DFT results

* tetragonal NiTiMg (space group P4/nmm, #129): EAM (force field) elastic stiffness constant C$_{44}$ 46.89 GPa, ν$_{H}$ 0.347, polycrystalline longitudinal sound velocity 4.942 km/s, transverse wave speed c$_{T}$ in a polycrystalline solid 2.391 km/s, Debye temperature derived from elastic moduli 308.3 K
* hexagonal Zn$_{6}$HfSc$_{2}$ (space group P6/mmm, #191): PET-OMAD-S (machine-learned potential) elastic stiffness constant C$_{44}$ 50.83 GPa, ν$_{H}$ 0.250, polycrystalline longitudinal sound velocity 4.686 km/s, transverse wave speed c$_{T}$ in a polycrystalline solid 2.704 km/s, Debye temperature derived from elastic moduli 351.5 K
* rhombohedral Sc$_{8}$CS$_{4}$ (space group R$\bar{3}$m, #166): MACE-MPA-0 (machine-learned potential) elastic stiffness constant C$_{44}$ 45.58 GPa, ν$_{H}$ 0.253
* hexagonal Ni$_{3}$Pt$_{3}$Mo (space group P6$_{3}$/m, #176): EAM (force field) elastic stiffness constant C$_{44}$ 14.54 GPa, ν$_{H}$ 0.432, polycrystalline longitudinal sound velocity 3.719 km/s, transverse wave speed c$_{T}$ in a polycrystalline solid 1.286 km/s, Debye temperature derived from elastic moduli 185.8 K
* rhombohedral AlCrGaInO$_{6}$ (space group R3, #146): PBEsol elastic stiffness constant C$_{44}$ 100.2 GPa, max. Γ phonon freq. (computed cell) 670.1 1/cm, highest spin magnetic moment among all atomic sites 2.772 μ_B, magnetocrystalline anisotropy energy (positive for an easy axis) 0.004 meV atom⁻¹, MAE per unit volume (positive for easy-axis anisotropy) 0.070 MJ/m³, orbital magnetic moment of the most magnetic element -0.034 μ_B
* tetragonal Al$_{2}$PdMn (space group P4/mmm, #123): PET-OMat-S (machine-learned potential) elastic stiffness constant C$_{44}$ 93.86 GPa, ν$_{H}$ 0.323, polycrystalline longitudinal sound velocity 5.844 km/s, transverse wave speed c$_{T}$ in a polycrystalline solid 2.991 km/s, Debye temperature derived from elastic moduli 415.2 K
* tetragonal B$_{2}$CS (space group I$\bar{4}$2d, #122): MACE-MPA-0+D3(BJ) (machine-learned potential) elastic stiffness constant C$_{44}$ 171.5 GPa, ν$_{H}$ 0.243, polycrystalline longitudinal sound velocity 11.12 km/s, transverse wave speed c$_{T}$ in a polycrystalline solid 6.477 km/s, Debye temperature derived from elastic moduli 1026 K
* RbAg3Se2 (space group P-3m1): HSE06 elastic stiffness constant C$_{44}$ 6.10 GPa, ν$_{H}$ 0.260, polycrystalline longitudinal sound velocity 1.940 km/s, transverse wave speed c$_{T}$ in a polycrystalline solid 1.104 km/s, Debye temperature derived from elastic moduli 113.2 K
* tetragonal NbTiZrN$_{3}$ (space group I4mm, #107): PET-OMat-S (machine-learned potential) elastic stiffness constant C$_{44}$ 69.11 GPa, ν$_{H}$ 0.303, polycrystalline longitudinal sound velocity 7.588 km/s, transverse wave speed c$_{T}$ in a polycrystalline solid 4.037 km/s, Debye temperature derived from elastic moduli 602.8 K
* tetragonal Ag$_{4}$Ni$_{4}$Mg (space group I4/mmm, #139): EAM (force field) elastic stiffness constant C$_{44}$ 52.99 GPa, max. Γ phonon freq. (computed cell) 335.6 1/cm, ν$_{H}$ 0.358, polycrystalline longitudinal sound velocity 4.371 km/s, transverse wave speed c$_{T}$ in a polycrystalline solid 2.057 km/s, Debye temperature derived from elastic moduli 277.2 K
* Ta3Ag2 (space group Fmmm): EAM (force field) (remark: doubtful: it relaxed to a cell whose proportions differ from the given one's by over 8%) elastic stiffness constant C$_{44}$ 73.98 GPa, ν$_{H}$ 0.350, polycrystalline longitudinal sound velocity 3.818 km/s, transverse wave speed c$_{T}$ in a polycrystalline solid 1.833 km/s, Debye temperature derived from elastic moduli 232.9 K
* BaPt2Au3 (space group P6/mmm): HSE06 elastic stiffness constant C$_{44}$ 52.77 GPa, ν$_{H}$ 0.331, polycrystalline longitudinal sound velocity 3.418 km/s, transverse wave speed c$_{T}$ in a polycrystalline solid 1.719 km/s, Debye temperature derived from elastic moduli 208.0 K
* Mg2Pd8Zn (space group P4/mmm): PET-OMat-S (machine-learned potential) elastic stiffness constant C$_{44}$ 52.27 GPa, ν$_{H}$ 0.401
* K4NaAt5 (space group R-3m): PET-MAD-S 1.6 (machine-learned potential) elastic stiffness constant C$_{44}$ 7.71 GPa, ν$_{H}$ 0.351, polycrystalline longitudinal sound velocity 1.885 km/s, transverse wave speed c$_{T}$ in a polycrystalline solid 0.903 km/s, Debye temperature derived from elastic moduli 83.57 K
* rhombohedral Mo$_{4}$Nb$_{3}$ (space group R$\bar{3}$, #148): MACE-MPA-0 (machine-learned potential) elastic stiffness constant C$_{44}$ 126.0 GPa, ν$_{H}$ 0.366
* Pt2NiCu5 (space group R3m): PET-OMat-S (machine-learned potential) elastic stiffness constant C$_{44}$ 54.03 GPa, ν$_{H}$ 0.324, polycrystalline longitudinal sound velocity 4.615 km/s, transverse wave speed c$_{T}$ in a polycrystalline solid 2.357 km/s, Debye temperature derived from elastic moduli 335.3 K
* tetragonal SnPtMg$_{2}$ (space group P4/mmm, #123): MACE-MPA-0 (machine-learned potential) elastic stiffness constant C$_{44}$ 16.19 GPa, ν$_{H}$ 0.355, polycrystalline longitudinal sound velocity 3.345 km/s, transverse wave speed c$_{T}$ in a polycrystalline solid 1.584 km/s, Debye temperature derived from elastic moduli 196.9 K
* tetragonal ZnCdGe$_{2}$As$_{4}$ (space group I$\bar{4}$, #82): PBEsol elastic stiffness constant C$_{44}$ 43.94 GPa, ν$_{H}$ 0.279, polycrystalline longitudinal sound velocity 4.460 km/s, transverse wave speed c$_{T}$ in a polycrystalline solid 2.471 km/s, Debye temperature derived from elastic moduli 285.2 K
* ZnSnO3 (space group R-3c): MACE-MPA-0 (machine-learned potential) elastic stiffness constant C$_{44}$ 77.39 GPa, max. Γ phonon freq. (computed cell) 663.0 1/cm, ν$_{H}$ 0.296, polycrystalline longitudinal sound velocity 6.477 km/s, transverse wave speed c$_{T}$ in a polycrystalline solid 3.485 km/s, Debye temperature derived from elastic moduli 507.4 K
* hexagonal CoTi$_{5}$ (space group P6$_{3}$/mmc, #194): SevenNet-l3i5 (machine-learned potential) elastic stiffness constant C$_{44}$ 19.29 GPa, ν$_{H}$ 0.392, polycrystalline longitudinal sound velocity 5.472 km/s, transverse wave speed c$_{T}$ in a polycrystalline solid 2.306 km/s, Debye temperature derived from elastic moduli 305.8 K
* tetragonal IrCs$_{2}$ClBr$_{5}$ (space group I4mm, #107): MACE-MPA-0 (machine-learned potential) elastic stiffness constant C$_{44}$ 5.95 GPa, ν$_{H}$ 0.281, polycrystalline longitudinal sound velocity 1.976 km/s, transverse wave speed c$_{T}$ in a polycrystalline solid 1.091 km/s, Debye temperature derived from elastic moduli 108.8 K
* tetragonal MoSmO$_{4}$ (space group I4$_{1}$/amd, #141): MACE-MPA-0 (machine-learned potential) elastic stiffness constant C$_{44}$ 25.42 GPa, max. Γ phonon freq. (computed cell) 808.5 1/cm, ν$_{H}$ 0.410, polycrystalline longitudinal sound velocity 5.079 km/s, transverse wave speed c$_{T}$ in a polycrystalline solid 1.985 km/s, Debye temperature derived from elastic moduli 267.5 K
* cubic Cu$_{5}$O$_{8}$ (space group F$\bar{4}$3m, #216): PBEsol elastic stiffness constant C$_{44}$ 53.83 GPa, highest spin magnetic moment among all atomic sites 0.528 μ_B, ν$_{H}$ 0.373, polycrystalline longitudinal sound velocity 5.605 km/s, transverse wave speed c$_{T}$ in a polycrystalline solid 2.518 km/s, Debye temperature derived from elastic moduli 386.9 K
* CoPt3Cu3 (space group R3m): MACE-MPA-0 (machine-learned potential) elastic stiffness constant C$_{44}$ 40.25 GPa, ν$_{H}$ 0.350, polycrystalline longitudinal sound velocity 4.295 km/s, transverse wave speed c$_{T}$ in a polycrystalline solid 2.065 km/s, Debye temperature derived from elastic moduli 288.6 K